* tetragonal Pt2AlSi [P4mm]: r2SCAN meta-GGA zz component of the Al electric-field-gradient tensor in its principal axis system -2.46 ×10²¹ V/m², Al quadrupolar asymmetry parameter η_Q 0.00, size of the Al NMR quadrupolar coupling C_Q 8.71 MHz, highest Al NQR frequency 2.61 MHz, zz component of the Si electric-field-gradient tensor in its principal axis system -2.61 ×10²¹ V/m², Si quadrupolar asymmetry parameter η_Q 0.00
* monoclinic C5H12N2O3 [P2/c]: r2SCAN+rVV10 zz component of the N electric-field-gradient tensor in its principal axis system -7.92 ×10²¹ V/m², N quadrupolar asymmetry parameter η_Q 0.32, size of the N NMR quadrupolar coupling C_Q 3.91 MHz, highest N NQR frequency 3.25 MHz
* monoclinic CsCmW2O8 [C2/c]: r2SCAN meta-GGA zz component of the Cs electric-field-gradient tensor in its principal axis system 4.15 ×10²¹ V/m², Cs quadrupolar asymmetry parameter η_Q 0.62, size of the Cs NMR quadrupolar coupling C_Q 0.344 MHz, highest Cs NQR frequency 0.071 MHz, zz component of the W electric-field-gradient tensor in its principal axis system 31.0 ×10²¹ V/m², W quadrupolar asymmetry parameter η_Q 0.66
* CmSiS3 [P21/c]: r2SCAN meta-GGA zz component of the Si electric-field-gradient tensor in its principal axis system -3.43 ×10²¹ V/m², Si quadrupolar asymmetry parameter η_Q 0.37
* tetragonal BaCu4VO(PO4)4 [P4212]: r2SCAN+U zz component of the Ba electric-field-gradient tensor in its principal axis system -8.65 ×10²¹ V/m², Ba quadrupolar asymmetry parameter η_Q 0.72, size of the Ba NMR quadrupolar coupling C_Q 49.4 MHz, highest Ba NQR frequency 26.7 MHz, zz component of the Cu electric-field-gradient tensor in its principal axis system -11.3 ×10²¹ V/m², Cu quadrupolar asymmetry parameter η_Q 0.04
* trigonal MgInGaF6 [P312]: r2SCAN meta-GGA zz component of the F electric-field-gradient tensor in its principal axis system 7.74 ×10²¹ V/m², F quadrupolar asymmetry parameter η_Q 0.52
* orthorhombic Ta2Ni3Se8 [Pbam]: r2SCAN meta-GGA zz component of the Ta electric-field-gradient tensor in its principal axis system -15.8 ×10²¹ V/m², Ta quadrupolar asymmetry parameter η_Q 0.24, size of the Ta NMR quadrupolar coupling C_Q 1213 MHz, highest Ta NQR frequency 258 MHz
* rhombohedral YRh4In3 [R-3m]: r2SCAN meta-GGA zz component of the Y electric-field-gradient tensor in its principal axis system -0.15 ×10²¹ V/m², Y quadrupolar asymmetry parameter η_Q 0.00
* orthorhombic SrGa4Te7 [Pmn21]: r2SCAN+rVV10 zz component of the Sr electric-field-gradient tensor in its principal axis system -3.55 ×10²¹ V/m², Sr quadrupolar asymmetry parameter η_Q 0.57, size of the Sr NMR quadrupolar coupling C_Q 26.2 MHz, highest Sr NQR frequency 4.24 MHz
* monoclinic K2CoPt2S4 [C2/m]: r2SCAN meta-GGA zz component of the K electric-field-gradient tensor in its principal axis system -1.54 ×10²¹ V/m², K quadrupolar asymmetry parameter η_Q 0.81, size of the K NMR quadrupolar coupling C_Q 2.24 MHz, highest K NQR frequency 1.24 MHz, zz component of the Co electric-field-gradient tensor in its principal axis system 10.2 ×10²¹ V/m², Co quadrupolar asymmetry parameter η_Q 0.55
* K2SnP2 [Ibam]: r2SCAN+rVV10 zz component of the K electric-field-gradient tensor in its principal axis system 2.28 ×10²¹ V/m², K quadrupolar asymmetry parameter η_Q 0.89, size of the K NMR quadrupolar coupling C_Q 3.33 MHz, highest K NQR frequency 1.87 MHz, zz component of the Sn electric-field-gradient tensor in its principal axis system -1.59 ×10²¹ V/m², Sn quadrupolar asymmetry parameter η_Q 0.46
* rhombohedral Ba2Pd6SbP [R-3m]: r2SCAN meta-GGA zz component of the Ba electric-field-gradient tensor in its principal axis system -1.13 ×10²¹ V/m², Ba quadrupolar asymmetry parameter η_Q 0.00, size of the Ba NMR quadrupolar coupling C_Q 6.46 MHz, highest Ba NQR frequency 3.23 MHz, zz component of the Sb electric-field-gradient tensor in its principal axis system -6.78 ×10²¹ V/m², Sb quadrupolar asymmetry parameter η_Q 0.00
* tetragonal Ba2CaCeGd2Cu2Ti2O14 [P4mm]: r2SCAN+U zz component of the Ca electric-field-gradient tensor in its principal axis system -2.96 ×10²¹ V/m², Ca quadrupolar asymmetry parameter η_Q 0.00, size of the Ca NMR quadrupolar coupling C_Q 2.92 MHz, highest Ca NQR frequency 0.626 MHz
* trigonal CaAgGa2Al2 [P-3m1]: r2SCAN meta-GGA zz component of the Ga electric-field-gradient tensor in its principal axis system 9.45 ×10²¹ V/m², Ga quadrupolar asymmetry parameter η_Q 0.00, size of the Ga NMR quadrupolar coupling C_Q 39.1 MHz, highest Ga NQR frequency 19.5 MHz, zz component of the Al electric-field-gradient tensor in its principal axis system 2.22 ×10²¹ V/m², Al quadrupolar asymmetry parameter η_Q 0.00
* Chevrel-phase CeMo6Se8: r2SCAN meta-GGA zz component of the Mo electric-field-gradient tensor in its principal axis system -3.19 ×10²¹ V/m², Mo quadrupolar asymmetry parameter η_Q 0.41, size of the Mo NMR quadrupolar coupling C_Q 1.70 MHz, highest Mo NQR frequency 0.494 MHz
* tetragonal Ba2CuWO6 [I4/mmm]: r2SCAN meta-GGA zz component of the Ba electric-field-gradient tensor in its principal axis system 0.45 ×10²¹ V/m², Ba quadrupolar asymmetry parameter η_Q 0.00, size of the Ba NMR quadrupolar coupling C_Q 2.56 MHz, highest Ba NQR frequency 1.28 MHz, zz component of the Cu electric-field-gradient tensor in its principal axis system -16.0 ×10²¹ V/m², Cu quadrupolar asymmetry parameter η_Q 0.00
* rhombohedral Fr2AuBr [R-3m]: r2SCAN+rVV10 zz component of the Fr electric-field-gradient tensor in its principal axis system -0.48 ×10²¹ V/m², Fr quadrupolar asymmetry parameter η_Q 0.00, zz component of the Br electric-field-gradient tensor in its principal axis system 0.105 ×10²¹ V/m², Br quadrupolar asymmetry parameter η_Q 0.00, size of the Br NMR quadrupolar coupling C_Q 0.784 MHz, highest Br NQR frequency 0.392 MHz
* orthorhombic ScTi3 [Pmmn]: r2SCAN meta-GGA zz component of the Sc electric-field-gradient tensor in its principal axis system 1.94 ×10²¹ V/m², Sc quadrupolar asymmetry parameter η_Q 0.00, size of the Sc NMR quadrupolar coupling C_Q 10.3 MHz, highest Sc NQR frequency 2.22 MHz
* cubic Cs2RbBiF6 [Fm-3m]: r2SCAN meta-GGA zz component of the Cs electric-field-gradient tensor in its principal axis system 0.00 ×10²¹ V/m², zz component of the Rb electric-field-gradient tensor in its principal axis system 0.00 ×10²¹ V/m², zz component of the Bi electric-field-gradient tensor in its principal axis system 0.00 ×10²¹ V/m², zz component of the F electric-field-gradient tensor in its principal axis system 3.02 ×10²¹ V/m², F quadrupolar asymmetry parameter η_Q 0.00
* triclinic C18H12O6Si [P-1]: r2SCAN+rVV10 zz component of the Si electric-field-gradient tensor in its principal axis system -2.11 ×10²¹ V/m², Si quadrupolar asymmetry parameter η_Q 0.59
* tetragonal Ti4NiZn5 [P4/mmm]: r2SCAN meta-GGA zz component of the Ni electric-field-gradient tensor in its principal axis system 1.81 ×10²¹ V/m², Ni quadrupolar asymmetry parameter η_Q 0.00, size of the Ni NMR quadrupolar coupling C_Q 7.07 MHz, highest Ni NQR frequency 3.54 MHz
* monoclinic Mn2V3O8 [C2/m]: r2SCAN+U zz component of the Mn electric-field-gradient tensor in its principal axis system -2.72 ×10²¹ V/m², Mn quadrupolar asymmetry parameter η_Q 0.11, size of the Mn NMR quadrupolar coupling C_Q 21.7 MHz, highest Mn NQR frequency 6.51 MHz
* hexagonal Mg2Zr3Pd3 [P63/mcm]: r2SCAN meta-GGA zz component of the Mg electric-field-gradient tensor in its principal axis system 0.14 ×10²¹ V/m², Mg quadrupolar asymmetry parameter η_Q 0.00, size of the Mg NMR quadrupolar coupling C_Q 0.680 MHz, highest Mg NQR frequency 0.204 MHz, zz component of the Zr electric-field-gradient tensor in its principal axis system -2.99 ×10²¹ V/m², Zr quadrupolar asymmetry parameter η_Q 0.75
* CoPO4 [P21/c]: r2SCAN+U zz component of the Co electric-field-gradient tensor in its principal axis system 14.7 ×10²¹ V/m², Co quadrupolar asymmetry parameter η_Q 0.39, size of the Co NMR quadrupolar coupling C_Q 150 MHz, highest Co NQR frequency 31.6 MHz, zz component of the P electric-field-gradient tensor in its principal axis system -1.25 ×10²¹ V/m², P quadrupolar asymmetry parameter η_Q 0.52